Simulation summary

crystal  symmetry  case  method  remark  result  measured
GeC  -  sheet  SCAN  -  valence band maximum below the vacuum level 5.0 eV  -
Ge2P2Te  P-3m1  isolated sheet, 2 layers  PBE+D3(BJ)  -  mean nearest-neighbour distance 2.428 Å; height difference Δz between the highest and lowest atoms 17.84 Å; mean layer spacing 10.10 Å  -
In2AlAs2Sb  Imm2  (100) facet, 6.4 Å film  r2SCAN meta-GGA  -  valence band maximum below the vacuum level 5.1 eV  -
SnGe3O8  Immm  -  DFT (PBEsol)  -  alloy formation enthalpy from the P42/mnm parent compounds SnO2 and GeO2 35.69 meV/atom  -
rhombohedral cadmium metastannate  -  -  DFT (PBE)  -  density 6.810 g/cc; mean nearest-neighbour distance 2.119 Å; lattice parameter a 5.556 Å; average distance from Cd to its 6 nearest neighbors 2.385 Å  a = 5.454, c = 14.968 Å (ilmenite); CdSnO3 (perovskite type, Pnma): density = 7.615 g/cm³ (X-ray cell volume)
TaWS4  P-6m2  neutral Va_W defect, 24-atom cell  DFT-LDA  -  D(E) averaged from about 0.4 eV below to about 0.4 eV above EF 0.650 states/eV per atom  -
SbVTe4  Pmn21  (100) surface, 5.4 Å film  DFT (PBEsol)  -  mean nearest-neighbour distance 2.619 Å; z_max − z_min of the slab's atomic positions 5.574 Å; shortest interatomic distance 2.446 Å  -
Ti3Sn2Sb2  C2/m  -  DFT (PBE)  -  D(E) averaged from about 0.2 eV below to about 0.2 eV above EF 0.845 states/eV per atom  -
ZrTiO4  P21212  (010) surface, 10.3 Å film  DFT (PBE)  -  mean nearest-neighbour distance 1.905 Å; z_max − z_min of the slab's atomic positions 9.411 Å; shortest interatomic distance 1.822 Å  -
Hf2ZrSe3S3  -  isolated sheet  DFT (PBEsol)  doubtful: the cell and its end members may not have kept one structure  enthalpy of mixing from the two-dimensional end members Hf2ZrSe6 and Hf2ZrS6 of the same structure type -0.752 meV/atom  -
InGa3P2As2  Cm  (010) surface, 6.0 Å film  HSE06@PBE  -  valence band maximum below the vacuum level 5.5 eV  -
Hf2Zr2N3  R3m  neutral Va_N defect (next to 6 Zr), 28-atom cell  DFT (PBE)  -  D(E) averaged from about 0.4 eV below to about 0.4 eV above EF 0.484 states/eV per atom  -
NaCl-type yttrium arsenide  -  (001) facet, 8.7 Å film  DFT (PBE)  -  calculated E_gap 0.0 eV  -
germanium monosulfide  R3m  (11-20) facet, 22.6 Å film  DFT (PBEsol)  -  γ_surf 0.4 J m-2  -
GeSiCSn  P3m1  -  PBE+D3(BJ)  -  D(E) averaged from about 0.2 eV below to about 0.2 eV above EF 0.066 states/eV per atom  -
Ga3Al5As4Sb4  P3m1  neutral As_Al defect (site 2 of 5), 48-atom cell  DFT (PBEsol)  doubtful  total spin moment per cell 0.278 μ_B; max. atomic spin moment ms 0.036 μ_B  -
Ba3W2O9  R-3c  Pb_Ba defect, 1 in 6  r2SCAN meta-GGA  doubtful: it includes the strain energy of another functional's geometry  substitution energy E_sub 4.7 eV  -
Ga3AlN3As  P3m1  neutral N vacancy (site 3 of 3), 32-atom cell  DFT (PBE)  -  D(E) averaged from about 0.4 eV below to about 0.4 eV above EF 0.194 states/eV per atom  -
wurtzite zinc selenide  P6_3mc  (10-10) facet, 6.9 Å film  DFT (PBEsol)  -  valence band maximum below the vacuum level 5.7 eV  ZnSe (F-43m): ionisation energy = 6.82 eV (vacuum-cleaved surface)
Cu2InGaO4  P-3m1  -  DFT (PBEsol)  doubtful  one-third of the trace of the high-frequency dielectric tensor 5.712  -
SnPbPCl  P2/m  -  DFT (PBEsol)  -  V/N 26 A^3/atom  -
VWSi4  Cmmm  (010) facet, 7.8 Å film  r2SCAN meta-GGA  -  WF 4.4 eV  -
CdHgZnSe3  P3m1  (11-20) facet, 4.2 Å film  DFT (PBEsol)  -  mean nearest-neighbour distance 2.473 Å; z_max − z_min of the slab's atomic positions 2.745 Å; shortest interatomic distance 2.368 Å  -
lanthanum orthoantimonate  Cmc2_1  -  SevenNet-0 (machine-learned potential)  -  E_form -2.4 eV atom⁻¹  -
MoWCo4  F-43m  Mn_Co defect, 6.25% Mn  DFT (PBEsol)  -  D(E) averaged from about 0.4 eV below to about 0.4 eV above EF 1.521 states/eV per atom; electron spin polarization in an energy window around EF -9.67 %; max. atomic spin moment ms 1.299 μ_B  -
Zr3GeO8  I-42m  neutral Va_O defect (3-fold site), 24-atom cell, from the pure elements  SevenNet-0 (machine-learned potential)  -  E_form 6.0 eV  -
beta-gallium oxide  -  (100) facet, 12.1 Å film  PBE0@PBE  -  valence band maximum below the vacuum level 8.8 eV  -
Sc3AlN4  Cmmm  -  DFT (PBEsol)  -  lattice parameter a 6.176 Å; cell length b 8.804 Å; c-axis lattice parameter 3.099 Å  -
Ge2NBr  Pmn2_1  isolated sheet, 1 layer  DFT-LDA  -  electron affinity χ 4.5 eV  -
zinc-blende cadmium sulfide  F-43m  (110) facet, 18.6 Å film  PET-MAD-S 1.6 (machine-learned potential)  -  γ_surf 0.5 J m-2  -
WMoO6  Pm  -  rev-vdW-DF2  doubtful  CBM effective mass 0.73 m_e  -
Ga2CS  R3m  neutral S_C defect, 28-atom cell, from the pure elements  PBEsol+D3(BJ)  doubtful: it includes the strain energy of another functional's geometry  E_form -1.2 eV  -